Simulation summary

tetragonal VW₂GeSi₅ [I4mm, #107] by PBEsol => DOS near E_F (about ±0.4 eV) 0.262 states/eV per atom